## MeCpH adsorbed on Ru(0001), MeCpH: 1-methylcyclopentadiene
rev-vdW-DF2 results
closest C(ads)–Ru(surf) contact: 2.17 Å
closest H(ads)–Ru(surf) contact: 1.96 Å
d_max(C-C) within the adsorbate: 1.52 Å
C–H bond distance in the adsorbate: 1.15 Å